Calculated properties

When W6Ni9Be14 [Fm-3m] (no spin) is calculated with r2SCAN, the energy of formation is -0.24 eV/atom.
We ran r2SCAN+U+rVV10 on orthorhombic CrCl₂ [Pnnm, orthorhombic] and found that its energy of formation is -1.35 eV/atom. Experimentally, CrCl2 (Pnnm) has a formation enthalpy of -97.3 kcal/mol (298 K).
When trigonal BaSn₂ [P3̄m1, trigonal] is calculated with PBE, the energy of formation is -0.60 eV/atom.
We ran r2SCAN+U on FeF3 [Cmcm] and found that its energy of formation is -2.54 eV/atom. In the lab, FeF3 (trigonal, R-3c) shows a formation enthalpy of -1042 kJ/mol, or -2.7 eV/atom.
We ran r2SCAN on tetragonal BaTlPb₂ [P4/mmm, tetragonal] and found that its energy of formation is -0.41 eV/atom.
We ran r2SCAN on tetragonal Sc₂Rh₅CuB₂ [I4/mmm, tetragonal] and found that its energy of formation is -0.73 eV/atom.
When monoclinic RbCuTa₂Te₅ [P2₁/m, monoclinic] is calculated with r2SCAN, the energy of formation is -0.50 eV/atom.
We ran r2SCAN+rVV10 on monoclinic Mg₃PoSe₂ [Cc, monoclinic] and found that its energy of formation is -1.19 eV/atom.
When monoclinic Li₂ScAlO₄ [P2/m, monoclinic] is calculated with r2SCAN, the energy of formation is -3.02 eV/atom.
When TaRh2 [Pnma] is calculated with r2SCAN, the energy of formation is -0.62 eV/atom.
When orthorhombic Mn₃Os [Cmcm, orthorhombic] is calculated with r2SCAN, the energy of formation is -0.07 eV/atom.
We ran PBE on MgCu2-type BaPt₂ and found that its energy of formation is -0.77 eV/atom.
We ran r2SCANh on triclinic BaAl₂GeS₆ [P1, triclinic] and found that its energy of formation is -1.36 eV/atom.
When trigonal C₂₈P₁₀SCl₆ [P3, trigonal] is calculated with r2SCAN+rVV10, the energy of formation is -0.14 eV/atom.
We ran PBE0 on CsWF7 [R3m] and found that its energy of formation is -2.88 eV/atom.
We ran r2SCAN on trigonal TiNbVMoC₄ [P3m1, trigonal] and found that its energy of formation is -0.54 eV/atom.
When orthorhombic LuFeO₃ [Cmcm, orthorhombic] is calculated with r2SCANh, the energy of formation is -2.80 eV/atom.
When monoclinic Co₄Fe₅Ge₃O₁₆ [C2, monoclinic] is calculated with r2SCAN, the energy of formation is -1.53 eV/atom.
We ran PBE on orthorhombic CsNdZnSe₃ [Cmcm, orthorhombic] and found that its energy of formation is -1.41 eV/atom.
When monoclinic BiNiReO₆ [P2₁, monoclinic] is calculated with r2SCAN+U, the energy of formation is -1.58 eV/atom.
When tetragonal Ru₂MnGe [P4/mmm, tetragonal] is calculated with r2SCAN, the energy of formation is -0.30 eV/atom.
When Lu2Y6Ge3I8 [P2/m] is calculated with r2SCAN+rVV10, the energy of formation is -1.32 eV/atom.
We ran r2SCAN on tetragonal Hg₅Ge₂Se₈ [P4̄, tetragonal] and found that its energy of formation is -0.20 eV/atom.
When orthorhombic Sr₂CuF₆ [Cmce, orthorhombic] is calculated with PBE, the energy of formation is -3.14 eV/atom.